Computed values

compound, symmetry, system, functional, result
Sr2InRuO6, "C2/m, #12", -, DFT-r2SCAN, volume per atom 13.0 A^3/atom
KAg2PS4, I-42m, neutral Ag vacancy, DFT-r2SCAN, change in total supercell magnetisation on introducing a vacancy 0.00 μ_B
Co28Al, I-43m, dilute P solute, DFT-r2SCAN, solution energy of P -0.64 eV; P solution enthalpy at saturation 0.72 eV; P-induced volume change per dopant atom -0.5 Å3
Cd5Se4S, "I-4m2, #119", -, DFT-r2SCAN, bulk elastic modulus 53 GPa
Ge2AsTe6, "C2/c, #15", nitrogen interstitial defect, r2SCAN+rVV10, binding energy E_b of one inserted N atom -1.43 eV; volume change on inserting one N atom 15.5 Å3; net spin moment change of the simulation cell after inserting one nitrogen atom 0.00 μ_B
Sr16V12O39, "P-1, #2", -, r2SCAN+U, net spin moment 0.00 μ_B/atom
Zn2TaN3, Cmc21, interstitial F, "r2SCAN, against HSE06's band edges", donor ionisation energy (E_C − E_D) 2.71 eV; acceptor charge transition level referenced to the VBM 1.34 eV; depth of the defect's deepest level from the nearer band edge 1.34 eV
CaH, P4/nmm, -, r2SCAN+rVV10, volume per atom 20.8 A^3/atom